Y in place of Zr paired with a vacancy of O at the 180° domain wall on (010) in polar orthorhombic (Pca21) ZrO2, with the tetragonal pattern reversed and the polar layers in register, which is locally Pbca, charge +1, defect at (0, 0, 0) and (0.25, -0.25, -0.25) of the non-polar parent's cell, 3-fold O site, one defect per 54 Å² of wall
functional: PBEsol on r2SCAN+rVV10 geometries
remark: not checked against measurements; the defect partly reverses its neighbours; the defect changes its form as the wall passes; a layer can be half reversed, so the wall's places are only nominal; uncorrected for its images' field, which can attract the wall
binding energy to the wall (positive if they attract): -0.057 eV

Zr in place of Al at the 180° domain wall on (11-20) in wurtzite AlN, the armchair inversion boundary, charge +1, one defect per 107 Å² of wall
functional: PBEsol on r2SCAN+rVV10 geometries
remark: not checked against measurements; uncorrected for its images' field, which can attract the wall
binding energy to the wall (positive if they attract): 0.061 eV
size of its energy difference between the two domains: 0.000 eV

Si_Hf–V_O pair at the 180° (010) DW in polar o-phase Hf₀.₅Zr₀.₅O₂ (Pca2_1), tetragonal pattern preserved, polar layers aligned, layered cation ordering along c, charge state 0, defect at (0, 0, 0) and (0.25, -0.25, 0.25) in the nonpolar parent cell, 3-fold coordinated O site, one defect per 53 Å² of wall area
functional: r2SCAN+rVV10
remark: not checked against measurements; the defect partly reverses its neighbours; the wall slides freely from some places
binding energy to the wall (positive if they attract): 0.765 eV

Y substituting for Hf at the 180° domain wall on (110) in ferroelectric orthorhombic (Pca2_1) Hf₀.₅Zr₀.₅O₂, with the tetragonal pattern reversed and the polar layers in register, cations ordered in planes that alternate along c, charge -1, defect at (0, 0, 0) of the non-polar parent's cell, one defect per 74 Å² of wall
functional: r2SCAN+rVV10
remark: not checked against measurements; uncorrected for its images' field, which can attract the wall
binding energy to the wall (positive if they attract): 0.044 eV
size of its energy difference between the two domains: 0.001 eV

Al_Zr–V_O pair at the 180° (100) DW in polar o-phase ZrO₂ (Pca2_1), with the tetragonal pattern reversed and the polar layers in register, charge +1, defect at (0, 0, 0) and (0.25, -0.25, 0.25) of the non-polar parent's cell, 3-fold O site, one defect per 51 Å² of wall
functional: r2SCAN on r2SCAN+rVV10 geometries
remark: not checked against measurements; the defect changes its form as the wall passes; a layer can be half reversed, so the wall's places are only nominal; uncorrected for its images' field, which can attract the wall
binding energy to the wall (positive if they attract): 1.044 eV

wurtzite AlN with O replacing N at the 180° domain wall on (101̄0), zigzag wall with the IDB* structure, biaxial strain ⊥ c = -2%, q = +1, wall area 92 Å²/defect
functional: r2SCAN+rVV10
remark: not checked against measurements; uncorrected for its images' field, which can attract the wall
binding energy to the wall (positive if they attract): 0.155 eV
size of its energy difference between the two domains: 0.000 eV

wurtzite AlN with As replacing N at the 180° domain wall on (101̄0), zigzag IDB*, defect charge 0 e, 1 defect/93 Å² of domain wall
functional: PBEsol on r2SCAN+rVV10 geometries
remark: not checked against measurements
binding energy to the wall (positive if they attract): 0.034 eV
size of its energy difference between the two domains: 0.000 eV

Y in place of Hf at the 180° domain wall on (010) in polar orthorhombic (Pca21) HfO2, with the tetragonal pattern kept and the polar layers in register, at -1% biaxial strain across the polar axis, charge -1, defect at (0, 0, 0) of the non-polar parent's cell, one defect per 53 Å² of wall
functional: PBEsol on r2SCAN+rVV10 geometries
remark: not checked against measurements; the wall is held partway through a step, so it depends on the defects' spacing; uncorrected for its images' field, which can attract the wall
binding energy to the wall (positive if they attract): 0.103 eV